Calculated properties

| Formula | Symmetry | Case | Functional | Remark | Result |
|---|---|---|---|---|---|
| adsorbed Si2Cl6 on the Ni-terminated δ-phase Ni2Si(100) slab (lattice parameters b < a < c) with a preadsorbed Si coverage of 13.4 nm⁻² | - | 1.05 nm² surface supercell | RPBE//rev-vdW-DF2 | the same calculation in rev-vdW-DF2 missed its lab check on clean surfaces; it binds differently on the clean surface | change in adsorption energy from the clean surface (positive if weaker) 0.17 eV |
| compacted SiO2 glass | - | reaction Si-O + HCl → Si-Cl + H-O of one molecule with one Si-O bond, single typical site: bond length 1.62 Å, Si under attack with 4 O neighbors, departing O with 2 Si neighbors and a bond angle of 139° | transition-state theory on r2SCAN+rVV10 | not checked against measurements; the glass is a bond-switching model; the attacked bond doesn't fully break; no tunnelling or back reaction | log10 of the prefactor in s⁻¹ (including the zero-point term, 900 °C) 13.1 |
| Mn segregated to the coincidence interface between Ru(0001) and N-terminated wurtzite AlN(000-1) | - | areal solute density 1/0.76 nm⁻², commensurate 4:3 surface cells, θ = 30°, ε(AlN) = 0.5%, 0.5% | DFT (PBEsol) | not checked against measurements; an idealized interface, with no sites tried inside the AlN | segregation energy from a substitutional site in bulk Ru (negative if bound) (most stable site) -0.34 eV |
| Ta (tantalum metal) | #136 | Zn hopping between interstitial positions | PBEsol on r2SCAN geometries | not checked against measurements | solution energy at the highest saddle (against bulk Zn) 3.70 eV |
| the gas-phase oxidative addition Rh(Me-amd)(CO)2 + CH4 → RhH(Me-amd)(CH3)(CO)2 | - | Me-amd: N,N'-dimethylacetamidinate | ωB97X-D3(BJ) | - | C-H distance (broken bond, in the product) 2.49 Å; C-H Mayer bond order (broken bond, in the product) 0.04; Rh-C distance (new bond in the product) 2.08 Å; Rh-C Mayer bond order (new bond in the product) 0.92; Rh-H distance (new bond in the product) 1.55 Å; Rh-H Mayer bond order (new bond in the product) 0.87 |
| silicon (001)-2x1 passivated with hydrogen except at the sites involved | - | reaction GeH3SiH3(g) → GeH2SiH3* + H* (dissociative adsorption) at the two atoms of one dimer (bare Si and bare Si), 2.36 nm² surface cell | r2SCAN+rVV10 | not checked against measurements | adsorption energy before reaction (negative if bound) -0.52 eV; reaction energy (from the separated reactants to the product) -2.70 eV |
| reaction Ru(C6H6)(chd)* → Ru(chd)* + C6H6* on Al-terminated RuAl(100) precovered with 4.3 C2H5 per nm² | - | 1.61 nm² cell, chd: 1,3-cyclohexadiene | rev-vdW-DF2 | the barrier may be too high, as the path starts above the reactants' lowest state; the saddle has no imaginary mode on a rigid slab | Ru-C distance in the transition state (breaking bond) 2.90 Å; net Bader charge on the adsorbate in the transition state -1.27 e; zero-point correction to the forward barrier -0.08 eV |
| NiI2 surface species on a Ni2Al3(10-11) slab with aluminum termination | - | - | rev-vdW-DF2 | this method missed its lab check on binding energies | harmonic free energy of adsorption at 10 Pa (200 °C) -4.24 eV; harmonic free energy of adsorption at 10 Pa (300 °C) -3.96 eV; harmonic free energy of adsorption at 10 Pa (400 °C) -3.69 eV |
| adsorbed RuO4 on a bare β-Si3N4 (0001) surface | - | molecular adsorbate, areal density 0.67 nm⁻² | r2SCAN+rVV10 | not fully relaxed; the surface is metastable, as it has a lower form | deformation energy of the surface 3.31 eV; deformation energy of the adsorbate 5.72 eV; interaction energy of the deformed adsorbate and surface -15.57 eV; nonlocal dispersion term of the adsorption energy -0.42 eV; zero-point energy change on adsorption 0.06 eV; highest harmonic wavenumber of the adsorbate 1019 cm-1 |
| initially unpassivated InP(110) with oxygen adsorbed to an areal density of 2.0 atoms/nm² | - | removal of one surface atom as InO(g), surface unit cell of 1.47 nm² | RPBE//r2SCAN+rVV10 | not checked against measurements; a rebuilt layer, which a real surface needn't reach; an upper bound | removal energy (at the easiest site found, with any ligands taken from the surface) 5.86 eV |
| (001) SnF4 surface | - | top Sn atom (originally bonded to 6 F) carrying 2 PEt3, surface unit cell of 1.65 nm² | r2SCAN+rVV10 | a state may be metastable | Bader charge of the Sn atom 2.19 e; total Bader charge of the ligands 1.08 e; outward displacement of the Sn atom 2.44 Å; length of the Sn atom's shortest bond to the surface 2.12 Å; number of the Sn atom's remaining bonds to the surface 2 |
| P replacing Ni at the coincident-site interface formed by Si-terminated NiSi2(111) and Si-terminated 3C-SiC(111) | - | areal solute density 1/1.13 nm⁻², commensurate 9:13 surface cells, θ = 13.9°, ε(SiC) = 2.9%, 2.9% | RPBE | not checked against measurements; an idealized interface, with no sites tried inside the SiC | segregation energy from a substitutional site in bulk NiSi2 (negative if bound) (most stable site) -1.00 eV |
| one O atom on free-standing monolayer h-BN with a four-atom hole (one N and its three neighbours) whose 6 rim atoms are replaced by O | - | - | HSE06-D3(BJ) on r2SCAN+rVV10 geometries | r2SCAN+rVV10 missed the one such barrier measured; the top is that of leaving the landing site, not of the opening itself; assumes that the spin changes freely; changing places with one of the sheet's atoms may be far easier; partly strain, at r2SCAN+rVV10's lattice constant | barrier to pass through the sheet from where it lands 1.70 eV |
| gaseous GaMePh | - | name: methyl(phenyl)gallium | G0W0@ωB97X-D3(BJ)//ωB97X-D3(BJ) | not checked against measurements | binding energy of occupied level 13 (counted from the highest, with levels of like energy grouped) 17.1 eV; binding energy of occupied level 14 (counted from the highest, with levels of like energy grouped) 19.3 eV; binding energy of occupied level 15 (counted from the highest, with levels of like energy grouped) 21.9 eV; binding energy of occupied level 16 (counted from the highest, with levels of like energy grouped) 23.2 eV; binding energy of occupied level 17 (counted from the highest, with levels of like energy grouped) 23.4 eV; binding energy of occupied level 18 (counted from the highest, with levels of like energy grouped) 25.6 eV |
| amorphous In-Zn oxide (In:Zn = 2:1) | - | O atom (bonded to 2 In and 2 Zn at 2.03 to 2.24 Å), defect-free, quenched sample 8 | LAK on r2SCAN geometries | such values missed their lab check; a learned potential made the glass; the sign means little, as η is near 1 | quadrupole coupling C_Q of ¹⁷O 4.02 MHz |
| wet-etch step in which aqueous NH2O⁻ cleaves the SiC or SiCO model cluster SiF3-CH2SiH3 at the Si-C bond | - | with 3 extra explicit water molecules and 1 M etchant, via an associative route | r2SCAN-D4/SMD//B3LYP-D4 | this method missed its lab check | Gibbs energy barrier at 25 °C (largest rise from the reactants or any minimum reached first, even off the path) 123.1 kJ/mol; log10 of the Eyring rate per bond in s⁻¹ (25 °C, 1 mol/L of etchant) -8.8 |
| a shorted capacitor of polar (Pca21) Hf0.5Zr0.5O2 (001) between RuAl(110) electrodes | - | 8 cation planes thick, ordered alloy, CsCl-type RuAl strained to fit the film, abrupt single-domain model, polarization counted from cubic fluorite, with 1/2 O added for each outermost cation at its top interface | PBEsol on r2SCAN+rVV10 geometries | not checked against measurements; such voltages were far off in lab checks, mostly with the wrong sign | built-in voltage (top electron barrier minus bottom, at zero displacement field) 0.01 V |
| gaseous RuF3 | - | name: ruthenium trifluoride | binary-encounter-Bethe (BEB) theory on G0W0 levels//ωB97X-D3(BJ) | not checked against measurements | peak total electron-impact ionization cross section 8.69 Å²; electron energy at the peak of the ionization cross section 106 eV |
| reaction SiH3Cl* → SiH3* + Cl* on Si-terminated PtSi(011) (axes b < a < c) precovered with 3.8 CH3 per nm² | - | 1.58 nm² surface supercell | harmonic transition-state theory on RPBE//rev-vdW-DF2 | - | log10 of the backward rate constant in s⁻¹ (300 °C, per site at unit coverages) -6.4; log10 of the reaction probability per collision from the gas (300 °C, if the layer doesn't block it) -12.7 |
| nitrogen diffusion in the Ir lattice | - | - | RPBE+D4 | the same calculation in r2SCAN missed its lab check | migration barrier of the interstitial N 2.11 eV |
| outward diffusion of O at the Co/Si-terminated CoSi2(110) surface | - | the most weakly bound atom of an adsorbed layer of 9.9 O atoms/nm² (8 per cell), with the others left on the surface, from its most stable site 2.15 to 4.3 Å deep to that up to 2.15 Å deep | BEEF-vdW + harmonic transition-state theory on rescaled rev-vdW-DF2 geometries and vibrations | not checked against measurements | log10 of the rate constant in s⁻¹ (200 °C) 6.2; log10 of the rate constant in s⁻¹ (300 °C) 7.4; log10 of the rate constant in s⁻¹ (400 °C) 8.2 |
| reaction AlH(N(CH3)3)* → Al(N(CH3)3)* + H* on Al-terminated D023-ZrAl3(110) | - | - | rev-vdW-DF2 | this method missed its lab check | activation barrier from the adsorbed reactant 0.37 eV |
| clean (0001) surface of cobalt | - | surface Co atom (bonded to H and 9 Co, and to C of the adsorbate; level with the adsorbate-free surface's top heavy atom; one of 2 alike) beside intact adsorbed (benzene)(1,3-cyclohexadiene)ruthenium, at a coverage of 1.19/nm² | PBEsol ΔSCF on r2SCAN+rVV10 geometries | its lab check passed, but had no case like this; partly dissociated, with a bond stretched by over 18%; its calibration, in a metal, may not carry over; about the mean of a spin-split line | core-level Co 2p3/2 binding energy (from the Fermi level, calibrated to one measured line) 778.24 eV |
| gas-phase abstraction by Cl from Ir(N,N'-dimethylacetamidinate)(CO)2, giving Ir(CH3NC(CH3)NCH2)(CO)2 + HCl | - | Me-amd: N,N'-dimethylacetamidinate | transition-state theory with Eckart tunneling on r2SCAN-D4//ωB97X-D3(BJ) | not checked against measurements; in ωB97M-V at 300 °C it's limited by collisions, so only an upper bound; overstated, as the saddle lies below the reactants; the pair may be trapped as a complex | log10 of the rate constant in cm³ molecule⁻¹ s⁻¹ (100 °C, high-pressure limit) -9.4; log10 of the rate constant in cm³ molecule⁻¹ s⁻¹ (200 °C, high-pressure limit) -9.4; log10 of the rate constant in cm³ molecule⁻¹ s⁻¹ (300 °C, high-pressure limit) -9.3; log10 of the rate constant in cm³ molecule⁻¹ s⁻¹ (400 °C, high-pressure limit) -9.3 |